Calculated properties

Task: estimate the HISS result for substitutional Si on the Zr site in monoclinic ZrO2 in P2_1/c, No. 14 (spin state with total moment 0 μB for defect charge 0 and 1 μB for defect charge -1, metastable form of the defect at charge -1) (remark: the host also self-traps holes; such values missed their lab check).
Answer: photon energy of vertical emission on hole capture at charge -1, if radiative 4.94 eV

Q: What does r²SCAN give for substitutional Ni on the Ga site in alpha-GaN (spin-polarized, total moment 3 μB at charge state 0 and 2 μB at charge state -1) (remark: such energies were too low in their lab check)?
A: The classical (Franck-Condon) emission energy for radiative electron capture at charge 0 is 0.40 eV, the Franck-Condon photoionization energy for electron release from charge -1 is 1.31 eV, the photon energy of vertical emission on hole capture at charge -1, if radiative is 1.06 eV and the E_abs for hole photoemission to the valence band from q = 0 (vertical) is 1.97 eV.

Task: estimate the HSE06 result for a vacancy of Hf in monoclinic HfO2 in P21/c (net spin 1 μB at charge -1 and 0 μB at charge -2, in a metastable form at charge -1) (remark: one charge is never the lowest (negative U); such energies were too low in their lab check).
Answer: classical (Franck-Condon) emission energy for radiative electron capture at charge -1 2.07 eV and Franck-Condon photoionization energy for electron release from charge -2 5.21 eV

Q: What does HISS give for C on Si's site next to interstitial H in beta-Si3N4 in P63/m (net spin 0 μB at charge +1 and 1 μB at charge 0) (remark: one charge is never the lowest (negative U); such values missed their lab check)?
A: The classical (Franck-Condon) emission energy for radiative electron capture at charge +1 is 2.18 eV, the Franck-Condon photoionization energy for electron release from charge 0 is 4.55 eV, the photon energy of vertical emission on hole capture at charge 0, if radiative is 2.07 eV and the E_abs for hole photoemission to the valence band from q = +1 (vertical) is 4.45 eV.

Q: What does HSE06 give for substitutional C on the O site in beta-Ga2O3 (on O bonded to 3 Ga at 1.87 Å on average, magnetization 0 μB per cell at charge +2 and 1 μB per cell at charge +1, not the lowest-energy form at charge +2) (remark: one charge is never the lowest (negative U); a lower electronic state was found; such energies were too low in their lab check)?
A: The classical (Franck-Condon) emission energy for radiative electron capture at charge +2 is 1.14 eV and the Franck-Condon photoionization energy for electron release from charge +1 is 4.18 eV.

Task: estimate the r²SCAN result for substitutional As on the Si site in α-quartz SiO2 (spin-polarized, total moment 1 μB at charge state 0 and 0 μB at charge state -1) (remark: one charge is never the lowest (negative U); such energies were too low in their lab check).
Answer: classical (Franck-Condon) emission energy for radiative electron capture at charge 0 1.39 eV, Franck-Condon photoionization energy for electron release from charge -1 4.61 eV, photon energy of vertical emission on hole capture at charge -1, if radiative 2.00 eV and E_abs for hole photoemission to the valence band from q = 0 (vertical) 5.21 eV

Q: What does DD-r2SCAN give for substitutional Rh on the Ga site in InGaZnO4 in P2/m, No. 10 (cation-ordered structure, total magnetic moment 1 μB for q = +1 and 2 μB for q = 0) (remark: such values missed their lab check)?
A: The classical (Franck-Condon) emission energy for radiative electron capture at charge +1 is 0.91 eV, the Franck-Condon photoionization energy for electron release from charge 0 is 3.36 eV, the photon energy of vertical emission on hole capture at charge 0, if radiative is 0.72 eV and the E_abs for hole photoemission to the valence band from q = +1 (vertical) is 3.17 eV.

Q: What does HISS give for C on Si's site next to a vacancy of Si in diamond cubic Si in Fd-3m (net spin 1 μB at charge +1 and 0 μB at charge 0) (remark: the spin is unsure; may be a broken-symmetry spin state; such values missed their lab check)?
A: The classical (Franck-Condon) emission energy for radiative electron capture at charge +1 is 0.94 eV, the Franck-Condon photoionization energy for electron release from charge 0 is 1.29 eV, the photon energy of vertical emission on hole capture at charge 0, if radiative is 0.14 eV and the E_abs for hole photoemission to the valence band from q = +1 (vertical) is 0.48 eV.

Q: What does HISS give for interstitial Ir in 4H-SiC in P63mc (net spin 1 μB at charge +2 and 0 μB at charge +1, in a metastable form at charge +1) (remark: one charge is never the lowest (negative U); a lower electronic state was found; such values missed their lab check)?
A: The classical (Franck-Condon) emission energy for radiative electron capture at charge +2 is 0.98 eV, the Franck-Condon photoionization energy for electron release from charge +1 is 2.55 eV, the photon energy of vertical emission on hole capture at charge +1, if radiative is 1.13 eV and the E_abs for hole photoemission to the valence band from q = +2 (vertical) is 2.70 eV.

Q: What does HSE06 give for substitutional Rh on the Al site in alpha-Al2O3 (spin-polarized, total moment 1 μB at charge state -1 and 2 μB at charge state -2) (remark: such energies were too low in their lab check)?
A: The classical (Franck-Condon) emission energy for radiative electron capture at charge -1 is 0.28 eV, the Franck-Condon photoionization energy for electron release from charge -2 is 3.55 eV, the photon energy of vertical emission on hole capture at charge -2, if radiative is 4.56 eV and the E_abs for hole photoemission to the valence band from q = -1 (vertical) is 7.84 eV.